Simulation summary

r2SCAN+rVV10 predicts that AuBa2O3 in Immm has a mass per unit volume of 7.93 g/cm^3, a ΔE vs. competing phases of 56 meV atom⁻¹, a cohesive energy (E_coh) of 4.90 eV per atom and a DOS at EF of 0.07 per eV per atom. r2SCAN+rVV10 predicts that the Ru2Ba5O9I2(11-20) surface in P6_3mc has a surface energy σ of 0.85 J/m2. r2SCAN+U gives Cr7Mg5O16 in C222_1 a calculated electronic band gap of 0.09 eV. r2SCAN meta-GGA predicts that interstitial H in Ni2FeGa in P4/mmm has a change in total magnetic moment of the cell on adding one H atom of -1.92 μ_B. a fit to the RPA's screening (on r2SCAN's bands) gives InAgBa2Te4 in I-42m an inverse screening radius of 1.20 Å⁻¹. When Nb2O5 (phase not stated) is measured, the density is 4.55 g/cm³ and the cohesive energy is 6.79 eV per atom. r2SCAN meta-GGA gives Nb2O5 in C2/m a mass per unit volume of 4.61 g/cm^3, a ΔE vs. competing phases of 35 meV atom⁻¹ and a cohesive energy (E_coh) of 6.72 eV per atom. HSE06 hybrid DFT predicts that Ag2W5S12 in P2 has a calculated electronic band gap of 1.89 eV. r2SCAN meta-GGA gives interstitial H in NaLa4Pd15 in R3m an Eb of one added H atom of 0.27 eV, a ΔV on adding one H atom of 3.3 Å³ and a change in total magnetic moment of the cell on adding one H atom of 0.00 μ_B. r2SCAN+rVV10 gives Sn2Mg2AsP3 in C2 a modulus of rigidity of 28 GPa and a modulus of elasticity in tension of 73 GPa. r2SCAN meta-GGA predicts that Ir4Mn5NaAs in P4/nmm has a bulk elastic modulus of 108 GPa. r2SCAN+rVV10 predicts that AgY2RbSe4 in Cmcm has a magnetic moment per atom of 0.00 Bohr magnetons per atom. G0W0@r2SCAN, with spin-orbit coupling where it matters, averaged at 300 K, over all directions gives Ba2(SO4)2·H2O in P31 (start: r²SCAN, carriers: electrons) a mean effective mass of conduction electrons from one-shot GW of 0.55 mₑ. r2SCAN meta-GGA predicts that CoScC2 in Amm2 has a cell volume per atom of 10.4 Å³/atom. r2SCAN+rVV10 gives Bi4LiS7 in P-3m1 a surface energy of the most stable facet and termination of 0.13 J/m2 and a work function ϕ of the energetically favoured termination of the easiest-to-form crystal face of 6.16 eV. HSE06 hybrid DFT predicts that Mg2Sr2As2S in R-3m has a calculated smallest valence-to-conduction band separation at the same k-point of 2.78 eV. r2SCAN meta-GGA predicts that the Pd3CaSe4(211) surface in Pm-3n has a surface energy σ of 0.64 J/m2.